Computed values

HSE06 + spin-orbit coupling gives conduction-band electrons in β-lanthanum scandium borate (R32, #155) (remark: The electrons are so heavy that they may hop rather than move in bands, which the calculation assumes) a thermopower at 300 K for a doping level of 1e+18 cm⁻³ of -773 uV/K, a thermopower at 300 K for a doping level of 1e+19 cm⁻³ of -574 uV/K, a thermopower at 300 K for a doping level of 1e+20 cm⁻³ of -377 uV/K and a thermopower at 300 K for a doping level of 1e+21 cm⁻³ of -182 uV/K.

HSE06 + spin-orbit coupling predicts that electrons in Tl3VSe4 (I-43m) has a thermopower at 300 K for a doping level of 1e+18 cm⁻³ of -711 uV/K, a thermopower at 300 K for a doping level of 1e+19 cm⁻³ of -513 uV/K, a thermopower at 300 K for a doping level of 1e+20 cm⁻³ of -321 uV/K and a thermopower at 300 K for a doping level of 1e+21 cm⁻³ of -146 uV/K.

HSE06 + spin-orbit coupling predicts that conduction-band electrons in LaYCu<sub>2</sub>O<sub>2</sub>S<sub>2</sub> (P4mm, #99) has a thermopower at 300 K for a doping level of 1e+19 cm⁻³ of -192 uV/K and a thermopower at 300 K for a doping level of 1e+20 cm⁻³ of -62 uV/K.

r²SCAN + spin-orbit coupling gives conduction-band electrons in MoNiP<sub>2</sub> (P6<sub>3</sub>/mmc, #194) (remark: The undoped crystal's own electrons and holes change the coefficient by 10 μV/K or more up to 10²¹ per cm³ at 300 K, up to 10²¹ at 600 K and up to 10²¹ at 900 K, and the second set's often at heavier doping and lower temperature too. Those values hang on the overlap, and on giving electrons and holes the same relaxation time. r2SCAN can close a real gap. HSE06 gives these bands no gap) a thermopower at 300 K for a doping level of 1e+18 cm⁻³ of -1 uV/K, a thermopower at 300 K for a doping level of 1e+19 cm⁻³ of -1 uV/K, a thermopower at 300 K for a doping level of 1e+20 cm⁻³ of -1 uV/K and a thermopower at 300 K for a doping level of 1e+21 cm⁻³ of -2 uV/K.